Calculated properties

According to DLPNO-CCSD(T)/CBS//B3LYP-D4 plus ωB97M-V/SMD solvation, the wet-etch step in which HCl in water breaks the Ga-As bond of the GaAs cluster model Ga(OH)2(H2O)-AsH2 (extra explicit H2O: 3, etchant: 1 M and preassociated, path: direct, adduct-free, not the lowest found) (remark: this method missed its lab check; the metal has fewer neighbors than in many solids, so may react far more easily than its film; the metal may hold too few waters; ωB97M-V's barriers on metals are below measured ones) has a Gibbs energy barrier at 25 °C (largest rise from the reactants or any minimum reached first) of 89.4 kJ/mol.
At the r2SCAN-D4/SMD//B3LYP-D4 level, Sn–O bond cleavage in Sn(OH)3-OSn(OH)2CH3 (tin-oxo photoresist cluster model) by H3PO4 in aqueous solution (alternative path (not the lowest found) with the incoming ligand adding to the metal first, 3 extra explicit waters, 1 M etchant) (remark: this method missed its lab check; rough, as a constrained structure stands in for a saddle; the metal has fewer neighbors than in many solids, so may react far more easily than its film; the metal may hold too few waters; ωB97M-V's barriers on metals are below measured ones; forms with a further bridge, which can be much lower, were left out) shows a Gibbs energy barrier at 25 °C (largest rise from the reactants or any minimum reached first) of 41.3 kJ/mol.